DFT results

| formula | space group | case | functional | remark | result |
|---|---|---|---|---|---|
| 5-layer stack of MoS2 in AbA BaB AcA CaC AcA stacking | - | stacking notation starts at the bottom, capitals mark anions | rev-vdW-DF2 | not checked against measurements | VBM energy with the top-side vacuum level set to zero -5.557 eV; CBM vs. vacuum (top surface) -4.626 eV |
| neutral Sr atom interacting with a neutral Pd atom in vacuum | - | ΔE = E_pair − ΣE_atom, lowest electronic state identified | scalar-relativistic ωB97M-V | not checked against measurements | V(r = 0.7 Å) 866.6 eV; V(r = 0.8 Å) 526.4 eV; V(r = 0.9 Å) 316.8 eV; V(r = 1 Å) 192.5 eV; V(r = 1.1 Å) 119.2 eV; V(r = 1.2 Å) 74.72 eV |
| ordered Hf0.5Zr0.5O2 | Pc, no. 7 | Zn-for-Hf substitution, polar orthorhombic phase, alternating Hf/Zr (001) layers, charge state -2 | r2SCAN | - | atoms-in-molecules (AIM) charge of one oxygen atom 3.2 Å from the defect's center -1.32 e; atoms-in-molecules (AIM) charge of one zirconium atom 3.3 Å from the defect's center 2.66 e; atoms-in-molecules (AIM) charge of one zirconium atom 3.4 Å from the defect's center 2.67 e; q_Bader(Zr) averaged over 2 atoms 3.5 Å from the defect center 2.67 e; atoms-in-molecules (AIM) charge of one hafnium atom 3.6 Å from the defect's center 2.66 e; atoms-in-molecules (AIM) charge of one oxygen atom 3.6 Å from the defect's center -1.32 e |
| surface step N2H4* + Cl* → NH2NH* + HCl* on the (111) face of iridium | - | - | harmonic transition-state theory on optB88-vdW//rev-vdW-DF2 | the same calculation in rev-vdW-DF2 missed its lab check on barriers; a lower minimum lies just before the saddle | log10(k_f/s⁻¹) at 200 °C, per site at unit coverages 4.2; log10(k_f/s⁻¹) at 300 °C, per site at unit coverages 6.0; log10(k_f/s⁻¹) at 400 °C, per site at unit coverages 7.2 |
| a-InGaZnO (In:Ga:Zn = 1:4:1) | - | Ga atom (bonded to 5 O; 2.34 Å from the defect) at an O vacancy holding one H (charge +1; as H on metal; the missing O was bonded to 3 Ga; nearest metals Ga at 1.8 Å, Ga at 2.3 Å, Ga at 2.8 Å, Ga at 3.0 Å and Ga at 3.1 Å) | r2SCAN | not checked against measurements; a learned potential made the glass; without the cell's charged background, about 0.2 eV higher per unit of positive charge; with the core hole its sign may differ | Ga 1s binding energy shift in the initial-state approximation, relative to the Ga mean in the pristine film 0.20 eV; initial-state chemical shift of the Ga 1s XPS binding energy from the same atom's defect-free value 0.15 eV |
| amorphous Si3N4 with 4.3 NH2 and 4.3 NH per nm² | - | reaction nPrCOOH → C4H7O2* + H* (by O-H scission, opening one of the surface's Si-N bonds; nPrCOOH = butanoic acid), 1.16 nm² cell | r2SCAN+rVV10 | not checked against measurements; its edge-sharing tetrahedra may be unusually reactive; one patch of a glass that a learned potential made; the slab has a lower form | ΔE_rxn (separated reactants → adsorbed products) -1.18 eV |
| TiO2:In,Ta (α-PbO2 type, 4 In_Ti + 4 Ta_Ti per 8 f.u.) | - | relaxed to zero stress, lowest-energy configuration sampled | PBEsol | the same calculation in r2SCAN+rVV10 missed its lab check; these methods wrongly put other TiO2 phases below rutile; the α-PbO2-type cell's phonons weren't tested | energy with the rutile phase taken as zero -130.5 meV per formula unit |
| amorphous Al2O3 film on a monolayer of WSe2 | - | model's 16 W atoms bonded to six Se in the monolayer WSe2 in a stack | PBEsol on HSE06+D3(BJ) geometries | atoms' shifts narrowly missed their lab check; one small model of the interface | mean initial-state W 4f binding-energy shift (relative to the mean line inside the monolayer WSe2) 0.00 eV; lowest initial-state W 4f binding-energy shift (relative to the mean line inside the monolayer WSe2) -0.02 eV; highest initial-state W 4f binding-energy shift (relative to the mean line inside the monolayer WSe2) 0.03 eV |
| CsCl-type RuAl(110) / 4 atomic planes of rock-salt TiN(001) / CsCl-type RuAl(110) junction | - | stack listed bottom to top, 7:10:7 surface unit cells, maximum strain 0.9%, twist between close-packed rows of successive crystals 9° then 9° | LAK + Landauer transport | the same calculation in r2SCAN missed its lab check on sharp joins of pure metals; an idealized interface; a lower structure may exist | area-normalized resistance 4.96 fΩ m²; mean electron reflectance 87.0 %; ballistic Landauer conductance per unit area 0.1755 ×10¹⁵ S/m² |
| EtCOOH adsorbed on fluorinated α-Al2O3(0001), with 15.3 bridging F per nm² | - | 0.73 intact molecules per nm² | HSE06-D3//r2SCAN+rVV10 | not checked against measurements | binding energy to the surface (negative if bound) -0.38 eV |
| CoSi2 | - | {100}-microfaceted close-packed step (A step) on the (111) surface, fluorite structure, unreconstructed, Si-Co-Si trilayer-terminated terraces, single-layer step, vicinal (223) surface, terrace width 15.2 Å, most stable edge termination in PBEsol at mid-range chemical potentials, lowest-coordinated atom 5-fold Si, 1 excess Si per period relative to bulk and terraces, averaged over the 7-fold coordinated Co atoms (cutoff 2.76 Å) | PBEsol | - | outward displacement from the bulk position normal to the vicinal surface 0.01 Å; average bond length change relative to bulk -0.8 %; occupied d-band center relative to the Fermi level -2.21 eV |
| a-InGaZnO (In:Ga:Zn = 1:3:6) | - | Ga atom (with a share of the trapped electrons; neighbours O at 1.83, 1.86 and 2.04 Å; nearest metal Ga at 2.41 Å; 1.7 Å from the defect) at an O vacancy holding one H (charge -1; as H on metal; the missing O was bonded to 1 In, 2 Ga and 1 Zn; nearest metals Ga at 1.7 Å, Ga at 1.7 Å, Zn at 1.9 Å, In at 2.6 Å and Ga at 3.2 Å) | r2SCAN | a learned potential made the glass; metals trap two of the electrons, and in HSE06 such forms are almost never as stable as charge +1 | gain ΔN_s in sphere-integrated s-state occupation, referenced to the same atom in the defect-free system 0.09 |